First-principles data

| crystal | space group | system | theory | remark | result |
|---|---|---|---|---|---|
| β-Si$_{3}$N$_{4}$(0001) (6.0 NH$_{2}$/nm², 6.0 NH/nm²) | - | N atom (in F4H2MoN; bonded to 2 H and Mo) of the adsorbed product of the step N-MoF5* + NH3 → N-MoF4(NH2)* + HF (earlier: MoF6 binds at N-H and loses F as HF), at a coverage of 0.67/nm² | r²SCAN on r²SCAN+rVV10 geometries | the product may have lower forms | ground-state QTAIM charge of N -1.23 e |
| wurtzite AlN | - | O interstitial defect, in the q = 0 charge state | r²SCAN | - | q$_{Bader}$(N) for one atom 1.5 Å from the defect center -1.41 e; q$_{Bader}$(Al) for one atom 1.7 Å from the defect center 2.42 e; q$_{Bader}$(Al) for one atom 1.8 Å from the defect center 2.43 e; q$_{Bader}$(N) for one atom 2.4 Å from the defect center -2.36 e; mean Bader charge per atom for 2 Al atoms lying 2.7 Å from the defect center 2.40 e; mean Bader charge per atom for 2 N atoms lying 2.7 Å from the defect center -2.38 e |
| wurtzite GaN | P6$_{3}$mc | Ga interstitial, charge +3, atom: N with 5 Ga at 1.95 to 2.14 Å, 1.9 Å from the defect | r²SCAN | - | N Bader charge q (ground state) -1.64 e; Δq$_{Bader}$(N) relative to the pristine bulk -0.03 e |
| α-cristobalite SiO2(101) with 4.9 single silanols per nm² | - | N atom (in C8H22HfN3; bonded to 2 H and Hf; accepting an H bond from O) of the adsorbed product of the step O-Hf(NEt2)3* + NH3 → O-Hf(NH2)(NEt2)2* + HNEt2 (earlier: Hf(NEt2)4 binds at O-H and loses NEt2 as HNEt2), coverage 0.61 per nm² | r²SCAN on r²SCAN+rVV10 geometries | the product may have lower forms | ground-state QTAIM charge of N -1.41 e; Bader atomic charge q(N) in the core-hole final state, hole charge counted -1.27 e; extra electrons in the adsorbate's Bader volumes with the core hole relative to the ground state (overestimate of charge transfer) 0.15 |
| TiN(001)/amorphous Al$_{2}$O$_{3}$/TiN(001) with an excess of 5.2 O atoms nm⁻² | - | N atom (bonded to 4 Ti at 1.96 to 2.05 Å; 4.7 Å from the defect's centre; in the electrode's outer plane) at Al on Ti's site (2.0 Å into the amorphous Al2O3 from the electrode's outer plane) in a stack | r²SCAN | one small model of the interface; the stack has a lower, rebuilt form; includes a wider rearrangement of the stack; atoms move off their sites | ground-state QTAIM charge of N -1.60 e |
| pristine RuAl(110) | - | N atom (in C11H22HfN3; bonded to 2 C and Hf, and to Ru of the surface) of reacted HfCp(NMe2)3 (split into C11H22HfN3 (on Al and Ru) and H (on Ru)), at a coverage of 1.00/nm² | r²SCAN on r²SCAN+rVV10 geometries | other products may be lower | ground-state QTAIM charge of N -1.22 e; Bader atomic charge q(N) in the core-hole final state, hole charge counted -1.19 e; extra electrons in the adsorbate's Bader volumes with the core hole relative to the ground state (overestimate of charge transfer) 0.63 |
| monoclinic-phase HfO$_{2}$(010) capacitor with W(110) electrodes and 5.6 excess O atoms per nm² | - | added N atom (bonded to 2 W at 2.03 to 2.14 Å and 2 Hf at 2.13 to 2.15 Å; 1.7 Å into the monoclinic HfO2(010) from the electrode's outer plane) at N on O's site (1.7 Å into the monoclinic HfO2(010) from the electrode's outer plane) in a stack | r²SCAN | one small model of the interface | ground-state QTAIM charge of N -1.60 e; number of electrons gained by the core-ionized atom in bands within ~1 eV of E$_{F}$ -0.01 |
| Ru(0001), with a full layer of H in fcc hollows | - | N atom (in C8H25MoN4; bonded to 2 C and Mo; N-C 1.45 Å, N-Mo 2.02 Å) of reacted Mo(NMe2)4 (turned into C8H25MoN4 (with H from the slab, on Ru)), coverage 0.99 per nm² | r²SCAN on r²SCAN+rVV10 geometries | other products may be lower | ground-state QTAIM charge of N -1.19 e; Bader atomic charge q(N) in the core-hole final state, hole charge counted -1.16 e; extra electrons in the adsorbate's Bader volumes with the core hole relative to the ground state (overestimate of charge transfer) 0.75 |
| Si$_{2}$N$_{2}$O | Cmc2$_{1}$ | complex formed by a P-on-Si substitution and a H interstitial defect, charge 0, atom: N with 1 P at 1.69 Å and 2 Si at 1.73 to 1.76 Å, 1.7 Å from the defect | r²SCAN | - | N Bader charge q (ground state) -2.22 e; Δq$_{Bader}$(N) relative to the pristine bulk 0.09 e |
| amorphous InGaZnO$_{4}$ with 6.9 OH groups/nm² | - | N atom (in C6H17N2OZr; bonded to 2 C and Zr, and to Ga of the surface) of the adsorbed product of the step O-Zr(NEtMe)3* + H2O → O-Zr(NEtMe)2(OH)* + HNEtMe (earlier: Zr(NEtMe)4 binds at O-H and loses NEtMe as HNEtMe), at a coverage of 0.86/nm² | r²SCAN on r²SCAN+rVV10 geometries | one small patch, and a learned potential made the glass; the surface is metastable, as it has a lower form; the product may have lower forms | ground-state QTAIM charge of N -1.25 e; Bader atomic charge q(N) in the core-hole final state, hole charge counted -1.19 e; extra electrons in the adsorbate's Bader volumes with the core hole relative to the ground state (overestimate of charge transfer) 0.30 |
| bare Ir(111) | - | N atom (bonded to 2 N, and to Ir of the surface) of intact adsorbed benzotriazole, coverage 0.98 per nm² | r²SCAN on r²SCAN+rVV10 geometries | - | ground-state QTAIM charge of N -0.17 e; Bader atomic charge q(N) in the core-hole final state, hole charge counted -0.43 e; extra electrons in the adsorbate's Bader volumes with the core hole relative to the ground state (overestimate of charge transfer) 0.92 |